Crystal  Space group  Case  Method  Remark  Semilocal EA [eV]  VBM depth below vacuum (semi-local functional) [eV]
silver hexafluoroarsenate(V)  Fm-3m, No. 225  (100) facet  r²SCAN+rVV10  the crystal distorts in a learned potential  5.08  7.50
(001)-oriented strontium indium oxide surface  Pnma, No. 62  -  r2SCAN  -  3.43  6.02
(010)-oriented Mg1 O4 Os1 surface  Cmmm, No. 65  -  r²SCAN+rVV10  -  5.74  6.18
(0001)-oriented Ga1 N3 Sr3 surface  P63/m, No. 176  -  r2SCAN  -  2.74  3.63